Calculated properties

When Zn2PN3 [Cmc21] is calculated with rev-vdW-DF2 (remark: doubtful: it includes the strain energy of another functional's geometry), the E_form is -0.46 eV/atom.
We ran PBEsol on KMg2Cd2As3 [R-3m] and found that its E_form is -0.44 eV/atom.
When BaSrAu2Sn2 [Imm2] is calculated with PET-MAD-S 1.6 (machine-learned potential), the E_form is -0.78 eV/atom.
When Y7ScO12 [Pm] is calculated with r²SCAN, the E_form is -3.75 eV/atom.
When Hf2TiMoN2 [Amm2] is calculated with TM (remark: doubtful: it includes the strain energy of another functional's geometry), the E_form is -1.13 eV/atom.
We ran BEEF-vdW on V4C3 [R-3m] (remark: doubtful: it includes the strain energy of another functional's geometry) and found that its E_form is -0.51 eV/atom.
We ran PET-OMat-S (machine-learned potential) on Sr2Pd4InGa [C2/c] and found that its E_form is -0.67 eV/atom.
We ran optB88-vdW on Rh3In4 [R-3m] (remark: doubtful: it includes the strain energy of another functional's geometry) and found that its E_form is -0.30 eV/atom.
When LaAlGe2 [P-3m1] is calculated with HSE06, the E_form is -0.62 eV/atom.
When VSb3Rh12 [Im-3m] is calculated with OFR2 (remark: doubtful: it includes the strain energy of another functional's geometry), the E_form is -0.27 eV/atom.
When Co3CuAl3 [R3m] is calculated with r²SCAN (remark: doubtful: it includes the strain energy of another functional's geometry), the E_form is -0.05 eV/atom.
When Co8Ga [I4/mmm] is calculated with r²SCAN, the E_form is -0.05 eV/atom.